Calculated properties

According to PBE0-D3(BJ)//ωB97X-D3(BJ), the gas-phase dissociative ionization e⁻ + Co(allyl)(CO) → Co(allyl) + CO⁺ + 2 e⁻ (remark: not checked against measurements) has a reaction threshold energy from thermochemistry at 0 K of 16.01 eV.
According to B2GP-PLYP-D3(BJ)//ωB97X-D3(BJ), the gas-phase dissociative electron attachment e⁻ + ZnEt(NiPr2) → Zn(NiPr2)⁻ + C2H5 (remark: not checked against measurements) has a reaction threshold energy from thermochemistry at 0 K of 1.72 eV.
According to ωB97M-V//ωB97X-D3(BJ), the gas-phase ion-pair formation e⁻ + PH2(OSiMe3) → PH2⁻ + OSiMe3⁺ (rearranged) + e⁻ (remark: not checked against measurements) has a reaction threshold energy from thermochemistry at 0 K of 8.71 eV.
At the PBE0-D3(BJ)//ωB97X-D3(BJ) level, the electron-impact fragmentation of RhCl(CO) gas into the anion RhCl⁻ and the cation CO⁺ (remark: not checked against measurements; a ground state's spin is unsure) shows a reaction threshold energy from thermochemistry at 0 K of 14.56 eV.
At the PBE0-D3(BJ)//ωB97X-D3(BJ) level, the dissociative attachment of a free electron to IrO2Br (gas phase, products IrOBr⁻ and O) (remark: not checked against measurements; a ground state's spin is unsure) shows a reaction threshold energy from thermochemistry at 0 K of 2.22 eV.
According to CCSD(T)//ωB97X-D3(BJ), the gas-phase ion-pair formation e⁻ + CH2ClI → CHClI⁺ + H⁻ + e⁻ (remark: not checked against measurements) has a reaction threshold energy from thermochemistry at 0 K of 11.33 eV.
According to ωB97M-V//ωB97X-D3(BJ), the dissociative attachment process e + PHCl → H⁻ + PCl in the gas phase (remark: not checked against measurements) has a reaction threshold energy from thermochemistry at 0 K of 2.32 eV.
At the B2GP-PLYP-D3(BJ)//ωB97X-D3(BJ) level, the dissociative attachment process e + GeH2FCl → H⁻ + GeHFCl in the gas phase (remark: not checked against measurements) shows a reaction threshold energy from thermochemistry at 0 K of 2.91 eV.
At the ωB97M-V//ωB97X-D3(BJ) level, the gas-phase ion-pair dissociation e⁻ + BClBr → BBr⁺ + Cl⁻ + e⁻ (remark: not checked against measurements) shows a reaction threshold energy from thermochemistry at 0 K of 9.59 eV.
According to B2GP-PLYP-D3(BJ)//ωB97X-D3(BJ), the gas-phase electron-impact dissociative ionization e + Co(SiH3)(CO) → Co(SiH3)⁺ + CO + 2e (remark: not checked against measurements) has a reaction threshold energy from thermochemistry at 0 K of 9.28 eV.
At the B2GP-PLYP-D3(BJ)//ωB97X-D3(BJ) level, the process e⁻ + CHF2CHF2 → CHF2CHF⁻ + F (DEA, gas phase, product anion as loosely associated fragments) (parent molecule: 1,1,2,2-tetrafluoroethane) (remark: not checked against measurements) shows a reaction threshold energy from thermochemistry at 0 K of 3.11 eV.
According to r2SCAN-D4//ωB97X-D3(BJ), the gas-phase ion-pair formation e⁻ + GeH2(NHMe2) → GeH2⁻ + HNMe2⁺ + e⁻ (remark: not checked against measurements) has a reaction threshold energy from thermochemistry at 0 K of 7.96 eV.
According to B2GP-PLYP-D3(BJ)//ωB97X-D3(BJ), the gas-phase ion-pair dissociation e⁻ + SeO2(OH)2 → SeO(OH)2⁺ + O⁻ + e⁻ (remark: not checked against measurements) has a reaction threshold energy from thermochemistry at 0 K of 11.66 eV.
According to PBE0-D3(BJ)//ωB97X-D3(BJ), the gas-phase dissociative ionization e⁻ + TiCp2Me → TiCpMe⁺ + Cp + 2 e⁻ (remark: not checked against measurements) has a reaction threshold energy from thermochemistry at 0 K of 10.03 eV.
At the CCSD(T)//ωB97X-D3(BJ) level, the gas-phase electron-impact dissociative ionization e + Ru(CO)2(NH3) → Ru(CO)2⁺ + NH3 + 2e (remark: not checked against measurements) shows a reaction threshold energy from thermochemistry at 0 K of 9.12 eV.
At the PBE0-D3(BJ)//ωB97X-D3(BJ) level, the gas-phase dissociative ionization e⁻ + IrCp(CO)(N2) → IrCp(CO)⁺ + N2 + 2 e⁻ (remark: not checked against measurements) shows a reaction threshold energy from thermochemistry at 0 K of 8.44 eV.
According to CCSD(T)//ωB97X-D3(BJ), the gas-phase DEA channel RuCl2(CO)2 + e⁻ → RuCl2(CO)⁻ + CO (remark: not checked against measurements) has a reaction threshold energy from thermochemistry at 0 K of -1.70 eV.
At the r2SCAN-D4//ωB97X-D3(BJ) level, the gas-phase ion-pair formation e⁻ + Al(C5Me5)Me2 → AlMe2⁺ + C5Me5⁻ + e⁻ (remark: not checked against measurements) shows a reaction threshold energy from thermochemistry at 0 K of 8.13 eV.
At the B2GP-PLYP-D3(BJ)//ωB97X-D3(BJ) level, the gas-phase dissociative electron attachment e⁻ + Co(MeCp)(CO)2 → Co(CO)2 + MeCp⁻ (remark: not checked against measurements; spin-contaminated) shows a reaction threshold energy from thermochemistry at 0 K of 2.21 eV.
At the ωB97M-V//ωB97X-D3(BJ) level, dissociative ionization of gaseous SnOF2 into SnOF + F⁺ + 2 e⁻ by electron impact (remark: not checked against measurements) shows a reaction threshold energy from thermochemistry at 0 K of 21.01 eV.
At the ωB97M-V//ωB97X-D3(BJ) level, dissociative attachment (e + Y(SH) → SH⁻ + Y, gas phase) (remark: not checked against measurements; an atom's spin-orbit lowering may be too small) shows a reaction threshold energy from thermochemistry at 0 K of 1.58 eV.
At the CCSD(T)//ωB97X-D3(BJ) level, the gas-phase electron-impact dissociative ionization e + RuO2Br → RuOBr⁺ + O + 2e (remark: not checked against measurements; some of this molecule's thresholds have a large triples correction; a ground state's spin is unsure) shows a reaction threshold energy from thermochemistry at 0 K of 14.10 eV.
At the ωB97M-V//ωB97X-D3(BJ) level, the gas-phase dissociative electron attachment e⁻ + Al(EtCp)Me2 → AlMe2 + EtCp⁻ (remark: not checked against measurements) shows a reaction threshold energy from thermochemistry at 0 K of 1.82 eV.
At the B2GP-PLYP-D3(BJ)//ωB97X-D3(BJ) level, the gas-phase dissociative ionization e⁻ + InMe2(vinyl) → InMe2 + C2H3⁺ + 2 e⁻ (remark: not checked against measurements) shows a reaction threshold energy from thermochemistry at 0 K of 11.64 eV.